Simulation summary

Within r2SCAN, LuW in Fd-3m is found to have a magnetic moment of 0.00 μB/atom.
Within r2SCAN, RuPS in P2₁/c is found to have a magnetic moment of 0.00 μB/atom.
Within r2SCAN, TaBa₂O₃N in Pnma is found to have a magnetic moment of 0.00 μB/atom.
VOCl2 in Imm2 was studied in r2SCAN, where its magnetic moment equals 0.00 μB/atom.
BaLu2ZnO5 in Pnma was studied in HSE06, where its magnetic moment equals 0.00 μB/atom.
Within r2SCAN+rVV10, ordered CuI₀.₇₅Br₀.₂₅ in P4̄3m is found to have a magnetic moment of 0.00 μB/atom.
MoTlF₄ in P4/mmm was studied in r2SCAN+U, where its magnetic moment equals 0.00 μB/atom.
MnSbF8 in C2 was studied in r2SCAN+U+rVV10, where its magnetic moment equals 0.00 μB/atom.
Within PBE0, Ta₂SrRb₂O₇ in I4/mmm is found to have a magnetic moment of 0.00 μB/atom.
Within r2SCAN+rVV10, OsO₂F in P2₁/c is found to have a magnetic moment of 0.00 μB/atom.
Ti2VCo in F-43m was studied in r2SCAN, where its magnetic moment equals 0.84 μB/atom.
Within r2SCAN, AgCrTiS4 in Imma is found to have a magnetic moment of 0.00 μB/atom.